With r²SCAN, we obtain for the TiW (010) surface [P21/m, No. 11] (TiW termination above TiW) a displacement of surface titanium atoms away from the middle of the slab of -0.03 Å and a displacement of surface tungsten atoms away from the middle of the slab of -0.15 Å.

Calculations on BaFeB [P4/nmm, No. 129] with r2SCAN+rVV10 yield a magnetization M of 0.00 Bohr magnetons per atom.